Q: What does GAM give for half-Heusler TiPtGe in F-43m, #216?
A: The formation energy is -0.42 eV per atom.

Q: What does DFT (LDA) give for In4P3Sb in Amm2?
A: The shear modulus (Hill average) is 29.29 GPa, the Young's modulus (Hill average) is 75.95 GPa, the Poisson's ratio (Hill average) is 0.297, the Vickers hardness (empirical estimate) is 4.422 GPa, the longitudinal speed of sound in a polycrystal is 4.422 km/s and the transverse speed of sound in a polycrystal is 2.377 km/s.

Task: estimate the PET-OMAD-S (machine-learned potential) result for V3PdN in Pm-3m, #221.
Answer: volume 11.7 Å³ per atom

Task: estimate the DFT-r2SCAN result for Ba2ZnO2Br2 in C2/m, #12 (remark: doubtful).
Answer: hole mass (harmonic mean over directions) 3.023 m_e

Task: estimate the DFT-r2SCAN result for YZn2GaAl in Imm2, #44.
Answer: formation energy -0.50 eV per atom

Task: estimate the r2SCAN+D3(BJ)-ATM result for NbTaV in Imma, #74.
Answer: formation energy 0.07 eV per atom

Task: estimate the vdW-DF-C09 result for La3YS8 in P1, #1.
Answer: hole mass (harmonic mean over directions) 0.807 m_e

Task: estimate the DFT-HSE06 result for FeB-type HfSi (remark: doubtful: it includes the strain energy of another functional's geometry).
Answer: formation energy -0.88 eV per atom
Measurements on it find a formation enthalpy of -142 kJ/mol (298 K).

Q: What does PET-OMAD-S (machine-learned potential) give for ZnZr6Sn in P-6m2, #187?
A: The formation energy is -0.27 eV per atom.

Q: What does DFT-PBEsol give for Mg2ZrPt3 in P4/mmm?
A: The volume is 16.1 Å³ per atom.

Q: What does DFT-r2SCAN give for WV3C4 in P-6m2, #187 (lattice fixed to that of WMo3C4) (remark: doubtful)?
A: The resistivity at 300 K is 113.7 μΩ cm.

Q: What does r2SCAN+rVV10 give for HfPtPdAg in I-4m2, #119?
A: The formation energy is -0.72 eV per atom.

Q: What does DFT-HSE06 give for Ba2SrRe2O8 in R-3m, #166 (remark: not the ground state)?
A: The net magnetic moment is 0.31 μB per atom.

Task: estimate the AK13 result for Cd2Be4SOTe4 in C2, #5.
Answer: mean electron effective mass 0.46 electron masses

Q: What does DFT-HSE06 give for CdCN2 in R-3m, #166 (+1% biaxial strain in (0001), no Poisson relaxation)?
A: The computed band gap is 3.59 eV.

Task: estimate the optPBE-vdW result for ordered AlTe0.5Se0.5 in P-6m2, #187.
Answer: elastic constant C13 7.49 GPa, elastic constant C33 24.94 GPa, elastic constant C44 6.43 GPa and Poisson's ratio (Hill average) 0.248

Task: estimate the DFT-PBEsol result for Cu2In3 in P-3m1 (on the lattice of Ni2In3).
Answer: density of states within about 0.2 eV of the Fermi level 0.345 states/eV per atom

Task: estimate the optPBE-vdW result for Ta3Nb3As3Sb2P in C2, #5.
Answer: volume 18.9 Å³ per atom

Task: estimate the BEEF-vdW result for SrSi in R-3m.
Answer: density of states within about 0.2 eV of the Fermi level 0.635 states/eV per atom and mean Fermi velocity 4.655 10⁵ m/s

Q: What does vdW-DF2 give for MgTl2ZnF6 in Fm-3m, #225?
A: The computed band gap is 4.10 eV.

Task: estimate the PET-OMat-S (machine-learned potential) result for Ba2LaRuO6 in R-3 (+2% uniaxial strain along [11-20], other dimensions held) (remark: not the ground state).
Answer: energy relative to the unstrained cell 3.410 meV/atom and uniaxial stress, positive in tension 3.411 GPa

Task: estimate the HSE12 result for Al3P2As in C2/m, #12.
Answer: computed band gap 1.26 eV

Task: estimate the OFR2 result for B2 PdCu.
Answer: density of states within about 0.2 eV of the Fermi level 0.964 states/eV per atom and mean Fermi velocity 3.144 10⁵ m/s

Q: What does rev-vdW-DF2 give for Cs2Na2HfSe3S in P1?
A: The mean electron effective mass is 0.44 electron masses.